crystal & symmetry & case & theory & remark & highest optical phonon frequency at Γ [cm⁻¹] \\
\hline
CaMg5Se6 & C2/m & at a pressure of 8 GPa & r2SCAN & without LO-TO splitting & 352 \\